DFT results

Calculations on tetragonal KNdTe4 in P4/nbm, No. 125 with r²SCAN+rVV10 yield a minimum Te–Te interatomic distance of 2.79 Å, a minimum neodymium–tellurium bond distance d_min of 3.27 Å and a minimum potassium–tellurium bond distance d_min of 3.61 Å.
Calculations on hexagonal Sc2AsSe in P6_3/mmc, No. 194 with DFT (r2SCAN) yield a minimum scandium–arsenic bond distance d_min of 2.67 Å and a minimum scandium–selenium bond distance d_min of 2.82 Å.
Calculations on monoclinic Ag3Fe(AsO4)2 in C2/m, No. 12 with r²SCAN+U yield a minimum arsenic–oxygen bond distance d_min of 1.68 Å, a minimum iron–oxygen bond distance d_min of 2.02 Å and a minimum silver–oxygen bond distance d_min of 2.21 Å.
Calculations on cubic Ba2PrSbO6 in Fm-3m, No. 225 with DFT (r2SCAN) yield a minimum antimony–oxygen bond distance d_min of 1.99 Å, a minimum praseodymium–oxygen bond distance d_min of 2.33 Å and a minimum barium–oxygen bond distance d_min of 3.06 Å.
Calculations on monoclinic AgGeTeO6 in C2/c, No. 15 with DFT (r2SCAN) yield a minimum germanium–oxygen bond distance d_min of 1.87 Å, a minimum tellurium–oxygen bond distance d_min of 1.90 Å and a minimum silver–oxygen bond distance d_min of 2.18 Å.
With DFT (r2SCAN), we obtain for CuU3O10 in P-1 a minimum uranium–oxygen bond distance d_min of 1.80 Å and a minimum copper–oxygen bond distance d_min of 1.94 Å.
Calculations on triclinic SbSeS5 in P1, No. 1 with r²SCAN+rVV10 yield a minimum S–S interatomic distance of 2.04 Å, a minimum selenium–sulfur bond distance d_min of 2.20 Å and a minimum antimony–sulfur bond distance d_min of 2.46 Å.
Calculations on Ca4Al2Si2O11 in C2 with DFT (r2SCAN) yield a minimum silicon–oxygen bond distance d_min of 1.58 Å, a minimum aluminum–oxygen bond distance d_min of 1.84 Å and a minimum calcium–oxygen bond distance d_min of 2.25 Å.
Calculations on alpha-PbO2 in Pbcn with DFT (r2SCAN) yield a minimum lead–oxygen bond distance d_min of 2.14 Å.
With DFT (r2SCAN), we obtain for orthorhombic BaMgF4 in Cmcm, No. 63 a minimum magnesium–fluorine bond distance d_min of 1.93 Å and a minimum barium–fluorine bond distance d_min of 2.64 Å.
With DFT (r2SCAN), we obtain for L21 Ni2TaGa a minimum nickel–gallium bond distance d_min of 2.56 Å and a minimum nickel–tantalum bond distance d_min of 2.56 Å.
With DFT (r2SCAN), we obtain for hexagonal Ca5P3H in P6_3/mcm, No. 193 a minimum calcium–hydrogen bond distance d_min of 2.63 Å and a minimum calcium–phosphorus bond distance d_min of 2.82 Å.